Computed values

Within rev-vdW-DF2 on r²SCAN+rVV10 geometries, the reaction Hf-O + H2 → Hf-H + H-O of one molecule with one Hf-O bond in glassy HfO2 (at one 2 Å bond picked as typical, with the attacked Hf bonded to 5 O, and the leaving O to 4 Hf at angles of 102°, 108° and 123° to the bond) (remark: barely checked against measurements; a learned potential made the glass; other bonds change too; probably about 0.2 eV too low, to judge by coupled cluster on molecules; the search is unsure in glasses with a metal; the attacked bond doesn't fully break; a higher saddle may lie on the way) is found to have a transition state energy E_TS (referenced to the free gas and pristine glass) of 2.04 eV.
Within optB88-vdW//r²SCAN+rVV10, the reaction Mo(NtBu)2(NMe2)2 → Mo(NtBu)2(NMe2)* + NMe2* (Mo(NtBu)2(NMe2)2 = bis(tert-butylimido)bis(dimethylamido)molybdenum) at a full inhibitor layer of bis(dimethylamino)dimethylsilane (bound by SiMe2(NMe2)2 → SiC4H12N* + C2H6N*; 1.3 per nm²) on clean W(110) (1.48 nm² cell) (remark: not checked against measurements; the inhibitors move aside, over an unknown barrier) is found to have an E_TS − E(separated reactants) of 2.57 eV, a barrier height measured from the adsorbed state of 3.55 eV and an E_TS(inhibited) − E_TS(uninhibited), each at its best site of 7.36 eV.
Within rev-vdW-DF2//r²SCAN+rVV10, the reaction [C2H5O]* + HfCl4 → Cl* + [C2H5O]HfCl3 at a full inhibitor layer of ethanol (bound by EtOH → C2H5O* + ½ H2; 5.4 per nm²) on clean Co(0001) (1.47 nm² cell) (remark: not checked against measurements; a lower path may exist; the top may be a constrained point on the way into the layer) is found to have an E_TS − E(separated reactants) of 0.61 eV.
Within rev-vdW-DF2//r²SCAN+rVV10, the reaction OH* + aniline → NHPh* + H2O (surface group's replacement) on hydroxylated ZnO (wurtzite) (0001), 5.6 bridging OH/nm^2 (1.08 nm² cell) (remark: not checked against measurements; the polar slab has an unscreened field; the product isn't quite the equation's) is found to have a saddle-point energy relative to the separated reactants of -1.11 eV and a backward barrier from the adsorbed products of 0.01 eV.
The reaction [C2F3O2]* + Hf(NMe2)4 → NMe2* + [C2F3O2]Hf(NMe2)3 (Hf(NMe2)4 = tetrakis(dimethylamido)hafnium) at a full inhibitor layer of CF3COOH (bound by CF3COOH + NH2* → C2O2F3* + NH3; 3.4 per nm²) on a-Si3N4 with 4.3 NH2/nm² and 4.3 NH/nm² (1.16 nm² cell) was studied in ωB97M-V//r²SCAN+rVV10 (remark: not checked against measurements; an unconfirmed saddle; its edge-sharing tetrahedra may be unusually reactive; one patch of a glass that a learned potential made; the slab has a lower form), where its E_TS − E(separated reactants) equals 1.76 eV and its barrier height measured from the adsorbed state equals 2.65 eV.
The reaction O-H* + HfCl4 → O-HfCl3* + HCl at a full inhibitor layer of acetic acid (bound by AcOH + OH* → C2H3O2* + H2O; 3.4 per nm²) on amorphous SiO2 with 4.1 OH per 100 Å² of surface (1.45 nm² cell) was studied in ωB97M-V//r²SCAN+rVV10 (remark: not checked against measurements; one patch of a glass that a learned potential made; the slab has a lower form), where its E_TS − E(separated reactants) equals -0.24 eV, its barrier height measured from the adsorbed state equals 1.21 eV, its E_TS(inhibited) − E_TS(uninhibited), each at its best site equals 0.47 eV and its E(separated products) − E(separated reactants) equals -0.39 eV.
Within r²SCAN+rVV10, the reaction [C11H19O2]* + Ru(tmm)(CO)3 → [C11H19O2]Ru(tmm)(CO)2* + CO (Ru(tmm)(CO)3 = tricarbonyl(trimethylenemethane)ruthenium) at a full inhibitor layer of 2,2,6,6-tetramethyl-3,5-heptanedione (enol) (bound by Hthd → C11H19O2* + ½ H2; 1.3 per nm²) on clean Cu(111) (1.48 nm² cell) (remark: not checked against measurements; from a constrained structure, not a true saddle) is found to have an E_TS − E(separated reactants) of 1.36 eV and a barrier height measured from the adsorbed state of 2.05 eV.
The reaction AlMe3 → AlMe2* + Me* (AlMe3 = trimethylaluminium) at a full inhibitor layer of (dimethylamino)trimethylsilane (bound by SiMe3(NMe2) + H* → SiC3H9* + C2H7N; 2.7 per nm²), less one molecule per cell, on amorphous Al2O3 with 7.2 OH per nm² (1.11 nm² cell) was studied in HSE06-D3(BJ)//r²SCAN+rVV10 (remark: not checked against measurements; from a constrained structure, not a true saddle; one patch of a glass that a learned potential made; the slab has a lower form), where its E_TS − E(separated reactants) equals 0.19 eV, its barrier height measured from the adsorbed state equals 2.02 eV and its E_TS(inhibited) − E_TS(uninhibited), each at its best site equals 1.51 eV.
Within rev-vdW-DF2//r²SCAN+rVV10, the reaction [C5H4N]* + HfCl4 → Cl* + [C5H4N]HfCl3* at a full inhibitor layer of pyridine (bound by pyridine → C5H4N* + ½ H2; 4.6 per nm²) on bare Mo(110) (1.54 nm² cell) (remark: not checked against measurements) is found to have an E_TS − E(separated reactants) of 0.49 eV, a barrier height measured from the adsorbed state of 0.79 eV and an E(adsorbed products) − E(separated reactants) of -0.28 eV.
The reaction MoO2Cl2 → MoO2Cl* + Cl* at a full inhibitor layer of acetylacetone (enol) (bound by Hacac → C5H7O2* + ½ H2; 2.5 per nm²) on bare Ru(0001) (1.57 nm² cell) was studied in rev-vdW-DF2//r²SCAN+rVV10 (remark: not checked against measurements; the top may be a constrained point on the way into the layer), where its E_TS − E(separated reactants) equals -0.32 eV.
The reaction [C5H7O2]* + Ru(tmm)(CO)3 → [C5H7O2]Ru(tmm)(CO)2* + CO (Ru(tmm)(CO)3 = tricarbonyl(trimethylenemethane)ruthenium) at a full inhibitor layer of acetylacetone (enol) (bound by Hacac + OH* → C5H7O2* + H2O; 2.0 per nm²) on amorphous TiO2 with 4.1 OH per 100 Å² of surface (1.46 nm² cell) was studied in ωB97M-V//r²SCAN+rVV10 (remark: not checked against measurements; one patch of a glass that a learned potential made), where its E_TS − E(separated reactants) equals 0.80 eV, its barrier height measured from the adsorbed state equals 1.68 eV, its E(adsorbed products) − E(separated reactants) equals 0.61 eV and its E(separated products) − E(separated reactants) equals 0.83 eV.
Within rev-vdW-DF2//r²SCAN+rVV10, the reaction MoOCl4 → MoOCl3* + Cl* at a full inhibitor layer of butanethiol (bound by BuSH → C4H9S* + ½ H2; 5.6 per nm²) on clean TiN(100) (1.78 nm² cell) (remark: not checked against measurements; from a constrained structure, not a true saddle; its electronic state is in doubt; the inhibitors move aside, over an unknown barrier; the reference layer relaxed to a lower form) is found to have an E_TS − E(separated reactants) of 1.76 eV and an E_TS(inhibited) − E_TS(uninhibited), each at its best site of 6.23 eV.
Within HSE06-D3(BJ)//r²SCAN+rVV10, the reaction Si-H* + Mo(NMe2)4 → Si-Mo(NMe2)3* + HNMe2 (Mo(NMe2)4 = tetrakis(dimethylamido)molybdenum) on 2×1-reconstructed Si(100) with both atoms of each dimer terminated by one H apiece (1.18 nm² cell) (remark: r2SCAN+rVV10 missed its lab check on barriers; a higher saddle may lie on the way) is found to have an E_TS − E(separated reactants) of -0.18 eV.
Within optB88-vdW//r²SCAN+rVV10, the reaction HfCl4 → HfCl3* + Cl* at a full inhibitor layer of ethanol (bound by EtOH → C2H5O* + H*; 5.1 per nm²) on bare C54-TiSi2(001) (1.57 nm² cell) (remark: not checked against measurements; the inhibitors move aside, over an unknown barrier; the slab has a lower form; the top may be a constrained point on the way into the layer) is found to have an E_TS − E(separated reactants) of 0.18 eV and an E_TS(inhibited) − E_TS(uninhibited), each at its best site of 3.40 eV.
The reaction Si-F + HF → Si-F + HF of one molecule with one Si-F bond in fluorinated silica glass (SiOF) at 7 at.% F (simulated as Si36F8O68) (at one 1.59 Å bond picked for a low product, with the attacked Si bonded to 1 F and 3 O, and the leaving F to 1 Si) was studied in PBE0-D3(BJ) on r²SCAN+rVV10 geometries (remark: barely checked against measurements; the glass is a bond-switching model; probably about 0.2 eV too low, to judge by coupled cluster on molecules), where its transition state energy E_TS (referenced to the free gas and pristine glass) equals 1.36 eV and its activation energy E_a from the lowest-energy pre-reaction state at the bond equals 1.69 eV.